Computed values

A (001)-oriented slab of GeSc (thickness ≈ 10 Å, Y substituted for the outermost Sc) was studied in r2SCAN, where its workfunction equals 2.69 eV.
Within r2SCAN, the Si<sub>Ge</sub> defect (site 2 of 4) in CuGe<sub>4</sub>La<sub>2</sub>Ni (C2) (1-in-16 replacement) is found to have an electronic density of states near the Fermi level (within about 0.4 eV) of 0.335 states/eV per atom.